Crystal; Symmetry; Case; Functional; Remark; Result
SiH3(NEt2) adsorbed on hydroxylated monoclinic ZrO2(-111), with 4.5 bridging OH per nm²; -; adsorbed as the whole molecule, 0.75 per square nanometre; r2SCAN+rVV10; a bond of the surface opens; "net Bader charge of the adsorbate 0.27 e; ΔE_vac on adsorption -0.07 eV"
low-density non-crystalline InGaZnO4 (mass density 5.53 g/cm³); -; O atom (neighbours Ga at 1.80 Å (which has 4 O), Zn at 2.06 Å (4 O), In at 2.17 Å (6 O)), pristine structure from quench run 1, 1 eV line broadening, absolute energy scale set by the measured peak of ZnO; LAK with a full core hole on r2SCAN geometries; "such values missed their lab check; a learned potential made the glass"; "oxygen K-edge photoabsorption onset (defined by σ reaching 0.25 Mb) 531.40 eV; O K-edge absorption centroid position in the 528–548 eV window 538.18 eV; 1st peak energy in O K-XANES (of 2 peaks) 534.5 eV; E_peak (O K-edge XAS, 2nd of 2 peaks) 541.2 eV"
sulfur–iridium neutral-atom pair in isolation; -; positive sign corresponds to δ+ on Ir, lowest electronic state obtained; scalar-relativistic r2SCAN; -; "electric dipole moment μ(r = 1.3 Å) 0.11 D; electric dipole moment μ(r = 1.4 Å) 0.29 D; electric dipole moment μ(r = 1.5 Å) 0.39 D; electric dipole moment μ(r = 1.6 Å) 0.47 D; electric dipole moment μ(r = 1.8 Å) 1.56 D; electric dipole moment μ(r = 2 Å) 1.91 D"
peroxide center from intrinsic hole trapping (q = +2) in amorphous indium-gallium-zinc oxide with a metal atom ratio of 3:2:1; -; avg. of sites at the VB top, E_F at the CB bottom, vs. perfect film; DD-PBE0; "a learned potential made the glass; not checked against measurements, and a related check on crystals missed"; formation energy in charge state +2 3.85 eV
Si0.5Ge0.5(100)-(2×1), with one Cl on each dimer atom; -; "etch step (*Si)SiCl3 → *SiCl + SiCl2(g) (SiCl2 leaving; once the site has reacted with 2 HCl), 1.22 nm² cell"; transition-state theory on RPBE//r2SCAN+rVV10; "r2SCAN+rVV10 missed its lab check on barriers; includes the strain of a crowded layer; one random arrangement of the alloy"; "log10(k [s⁻¹]) of the activated step at 25 °C -8.9; log10(k [s⁻¹]) of the activated step at 250 °C 0.5; log10(k [s⁻¹]) of the activated step at 600 °C 5.6"
gaseous GaCpCl2; -; name: dichloro(cyclopentadienyl)gallium; ωB97X-D3(BJ); -; "q_Hirshfeld(Ga) 0.48 e; sum of Hirshfeld atomic charges over the C5H5 ligand -0.03 e; minimum Hirshfeld charge on a single Cl atom -0.23 e; highest Hirshfeld charge on any Cl atom -0.21 e"
a-SiO2 with a surface OH coverage of 4.1 per nm²; -; reaction O-H* + SiMe3(NHSiMe3) → O-SiMe3* + SiMe3(NH2) (SiMe3(NHSiMe3) = hexamethyldisilazane), 1.45 nm² slab cell, gas phase at 10 Pa; transition-state theory on HSE06-D3(BJ)//r2SCAN+rVV10; "not checked against measurements; one patch of a glass that a learned potential made; the reference surface relaxed to a lower form; the slab has a lower form"; log10(k_des/s⁻¹) of the gaseous product at 250 °C 12.6
SiH4 adsorbed on fluorinated rutile TiO2(110), with 5.2 terminal F and 5.2 bridging F per nm²; -; coverage 0.87 per nm², intact; rev-vdW-DF2//r2SCAN+rVV10; "not checked against measurements; depends on the slab's thickness; the surface is metastable, as it has a lower form; at best metastable, as a reacted form is lower in r2SCAN+rVV10"; adsorption energy, negative when adsorption is favourable -0.15 eV
TiSi2 growth by thermal ALD from successive pulses of TiI4, SiCl4 and H2 on a C54-TiSi2(111) substrate with Si termination; -; doses: 10 Pa for 2 s then 100 Pa for 10 s then 100 Pa for 10 s, with 5 s purges; a mean-field microkinetic model on RPBE//rev-vdW-DF2 (worse than guessing on published processes); "this model missed its lab check; saturation is unsure, as dense layers rebuild the surface; no growth of TiSi2; that may be false, as this functional puts deposition too far uphill"; "net Si loading per cycle at T = 400 °C 0.00 atoms/nm²; net Ti loading per cycle at T = 400 °C 0.00 atoms/nm²"
(111) surface of silicon with one H atop every top-layer Si atom; -; etch step (*Si)3SiCl + HCl(g) → (*Si)2SiCl2 + *SiH (HCl breaking the Si-Si back bond), surface unit cell of 1.15 nm²; r2SCAN+rVV10; "not checked against measurements; other bonds change too"; reaction energy from the separated reactants to the product 0.24 eV
bare Ru(0001) slab; -; MoF6 adsorbed, 1.01 nm² slab cell, gas phase at 10 Pa; transition-state theory on r2SCAN+rVV10; -; log₁₀ of the equilibrium fractional surface coverage of the undissociated molecule at 250 °C, reactions excluded 0.0
NiAl; No. 221; substitutional Sb impurity at the Al site; RPBE; not checked against measurements; "defect formation energy relative to the lowest-energy Sb site at the Ni-rich limit where a native defect becomes spontaneous 0.00 eV; defect formation energy relative to the lowest-energy Sb site at the Al-rich limit where a native defect becomes spontaneous 0.00 eV; relative formation energy of Sb (most stable site = 0) at chemical potentials midway between the two limits 0.00 eV"